DFT results

According to r²SCAN, spinel magnesium thiochromite has a Pugh's ductility index (B/G) of 2.47, a longitudinal wave velocity of 6.49 km s⁻¹, a S-wave velocity VS of 3.33 km s⁻¹, a Debye velocity of 3.73 km s⁻¹, a Debye characteristic temperature of 417 K and a minimum lattice thermal conductivity κ_min of 1.0 W/(m K).
At the r²SCAN level, ZrNbMo (space group Imma) shows a zirconium electric field gradient (Vzz) of 0.60 ×10²¹ V/m², a (Vxx − Vyy)/Vzz at the Zr site of 0.55, a magnitude of the Zr quadrupole coupling constant of 2.54 MHz, a position of the highest-frequency peak in the zirconium NQR spectrum of 0.724 MHz, a niobium electric field gradient (Vzz) of 1.74 ×10²¹ V/m² and a (Vxx − Vyy)/Vzz at the Nb site of 0.44.
According to r²SCAN+U shifted to the HSE06 gap, Mn₂Si₂O₇ (space group C2/m) has a direct absorption onset at α = 1 μm⁻¹ of 3.58 eV, a theoretical offset of the absorption onset above the band gap of 0.11 eV, a direct absorption onset at α = 10 μm⁻¹ of 3.99 eV, a direct contribution to the absorption coefficient at 589 nm of 0.00 per μm and an ideal solar cell efficiency for a 0.5 μm thick absorber with direct absorption only of 0.9 %.
At the r²SCAN+rVV10 level, Ba₂Br₃Cl (space group P4̄m2) shows a splitting of the top two valence bands of 0.00 eV.
According to r²SCAN+rVV10, CsRb2CeCl8 (space group P2/m) has a theoretical Eg of 0.00 eV.
At the r²SCAN level, IrAl₆Si₂ (space group P6̄2m) shows a shortest Al–Si bond length of 2.51 angstrom and a shortest Ir–Al bond length of 2.53 angstrom.
According to r²SCAN+rVV10, C4H10CaN2O10 (space group C2/c) has a Pugh's ductility index (B/G) of 2.37, a longitudinal wave velocity of 4.83 km s⁻¹, a S-wave velocity VS of 2.51 km s⁻¹, a Debye velocity of 2.81 km s⁻¹, a Debye characteristic temperature of 401 K and a minimum lattice thermal conductivity κ_min of 1.3 W/(m K).
According to r²SCAN, CuTaSe₃ (space group Pnma) has a shortest Cu–Se bond length of 2.36 angstrom and a shortest Ta–Se bond length of 2.42 angstrom.
At the r²SCAN level, yttrium oxyorthogermanate (space group P2₁/c) shows an effective mass of electrons at an angle of 18° to [101] of 0.48 m0, an effective mass of electrons along the crystallographic b axis of 0.51 m0 and an effective electron mass m*e (∥ [101̄]) of 0.55 m0.
At the r²SCAN+rVV10 level, BiBr3 (space group C2/m) shows a bismuth electric field gradient (Vzz) of 1.82 ×10²¹ V/m², a (Vxx − Vyy)/Vzz at the Bi site of 0.10, a magnitude of the Bi quadrupole coupling constant of 18.6 MHz and a position of the highest-frequency peak in the bismuth NQR spectrum of 3.09 MHz.
At the HSE level, CrV₃O₁₀ (space group P4̄m2) shows a largest absolute integrated magnetization in any Cr atomic sphere of 0.75 Bohr magnetons.
At the r²SCAN+rVV10 level, CsCu₂PtCl₈ (space group R3̄) shows a spontaneous magnetization of 0.040 T and a spin polarization at the Fermi level of -100 %.
At the r²SCAN level, Ag₆IrF₁₂ (space group R3̄) shows a Drude plasma energy ħΩ_p of 0.58 eV, a √⟨v_F²⟩ of 0.73 ×10⁵ m/s, a figure of merit ρ0λ of 114 ×10⁻¹⁶ Ω m², an ωp,min of 0.49 eV, a highest plasma frequency ωp in any direction of 0.62 eV and a product of bulk resistivity and mean free path (ρ0λ) along the optimal axis of 101 ×10⁻¹⁶ Ω m².
At the r²SCAN level, ScHf (space group P6̄m2) shows a partial DOS of Sc 3d states at EF per eV and Sc atom of 0.89 and a partial DOS of Hf 5d states at EF per eV and Hf atom of 1.03.
At the r²SCAN level, Ba₄Pd₂PtO₁₀ (space group P2₁/c) shows a 2p orbital population per O atom (occupied states) of 5.1 and a normalized first moment of the occupied O 2p projected density of states about the VBM of -2.65 eV.
According to r²SCAN+U, NiSn₂F₆ (space group C2/c) (remark: elastically unstable) has an elastic modulus c46 of -6.9 GPa.
At the r²SCAN level, Zr₃Au₂Zn₇ (space group R3̄m) shows a first-neighbor distance r(Zn–Zn) of 2.54 angstrom, a shortest Au–Zn bond length of 2.65 angstrom, a shortest Zr–Zn bond length of 2.99 angstrom and a shortest Zr–Au bond length of 3.00 angstrom.
According to r²SCAN, Y₃Ir₂In₃ (space group P6̄2m) (remark: metallic, and in good metals electrons carry most of the heat) has an electronic heat conductivity λe at room temperature by the Wiedemann–Franz–Lorenz law of 14 W/(m K), a Pugh's ductility index (B/G) of 2.35, a longitudinal wave velocity of 3.99 km s⁻¹, a S-wave velocity VS of 2.08 km s⁻¹, a Debye velocity of 2.33 km s⁻¹, a Debye characteristic temperature of 244 K and a minimum lattice thermal conductivity κ_min of 0.56 W/(m K).
At the r²SCAN level, Zr₁₀Si₃Sb₃ (space group P6̄2m) shows an average volume of zirconium atoms by Bader partitioning of 17.2 Å³, an average volume of silicon atoms by Bader partitioning of 25.3 Å³ and an average volume of antimony atoms by Bader partitioning of 28.5 Å³.
At the r²SCAN+rVV10 level, C₇H₅ON (space group P1̄) shows a magnitude of the N quadrupole coupling constant of 3.40 MHz and a position of the highest-frequency peak in the nitrogen NQR spectrum of 2.73 MHz.
According to r²SCAN+U, BaYCuFeO5 (space group P4mm) has a V/N of 12.9 Å^3/atom.
According to HSE, Ni₂RhTe₄ (space group Imma) has a theoretical Eg of 0.00 eV.
According to r²SCAN, MnIrCuGa (space group F4̄3m) has a g(EF) of 0.31 per eV per atom.
At the r²SCAN level, MnFe₃Te₄ (space group Cm) shows a hole mass along the b-axis of 0.94 m0, a hole effective mass perpendicular to the ab plane of 2.7 m0 and a m*h,a of 18 m0.